Simulation summary

[HSE06 hybrid DFT] HfCuSi₂ in P4/nmm, tetragonal (remark: without LO-TO splitting): top zone-centre optical mode = 355 cm^-1
[DFT (PBEsol)] BaSrCu₂ in P4/mmm, tetragonal (remark: without LO-TO splitting): top zone-centre optical mode = 125 cm^-1
[PET-OMat-S (machine-learned potential)] Zr₂FeHg in P4/mmm, tetragonal (remark: without LO-TO splitting): top zone-centre optical mode = 198 cm^-1
[HSE06 hybrid DFT] YMoGe in P4/nmm, tetragonal (remark: doubtful; without LO-TO splitting): top zone-centre optical mode = 264 cm^-1